[r2SCAN+rVV10] Sn3Cl8 (P2_1/c): atomic volume = 27 Å^3/atom
[rev-vdW-DF2] SiSb2Te4 (R-3m): atomic volume = 30 Å^3/atom
[PET-OMAD-S (machine-learned potential)] La4BiAsPTe (P2/m): atomic volume = 31 Å^3/atom
[PET-OMat-S (machine-learned potential)] MoFe2Pt3 (P4/mmm): atomic volume = 14 Å^3/atom
[HSE06+D3] CaS2C2O6F6 (R-3): atomic volume = 16 Å^3/atom
[r2SCAN+SOC] TiZr4In (P2/m): atomic volume = 22 Å^3/atom
[r2SCAN+SOC] Zn3PbSe4 (Pm-3m): atomic volume = 22 Å^3/atom
[r2SCAN+SOC] ZrTiSn (P-62m): atomic volume = 21 Å^3/atom
[PBEsol] La2WN4 (Fddd): atomic volume = 17 Å^3/atom
[r²SCAN] Sc2As (P4/nmm): atomic volume = 20 Å^3/atom
[PBEsol] IrCoRhAl4 (Amm2): atomic volume = 14 Å^3/atom
[r²SCAN] V5CoPt4 (P4/mmm): atomic volume = 14 Å^3/atom
[HSE06] TiAl3 (Fmmm): atomic volume = 16 Å^3/atom
[r2SCAN+D3(BJ)] CaAg2SiSe4 (I222): atomic volume = 24 Å^3/atom
[r²SCAN] Ca2MnBiO6 (C2/m) (remark: not the ground state): atomic volume = 12 Å^3/atom
[PBEsol] NiRh3Ag2Cu6 (I4mm): atomic volume = 13 Å^3/atom
[PBEsol] TaNb2O6 (P4_2/mnm): atomic volume = 12 Å^3/atom
[r²SCAN] BiGaO3 (R-3): atomic volume = 15 Å^3/atom
[PBEsol] Hf2Cu2SnSiP2 (P-4m2): atomic volume = 16 Å^3/atom
[PET-OMat-S (machine-learned potential)] Mn2ZrGe2 (I4/mmm): atomic volume = 16 Å^3/atom
[MACE-MPA-0 (machine-learned potential)] Sc4RhInGa2 (R-3m): atomic volume = 19 Å^3/atom
[PBEsol] NbPd3Au5 (Imm2): atomic volume = 16 Å^3/atom
[rev-vdW-DF2] Cd7HgO8 (Cmmm): atomic volume = 14 Å^3/atom
[PBEsol] Sc3Mn2IrSnGe2 (Amm2): atomic volume = 17 Å^3/atom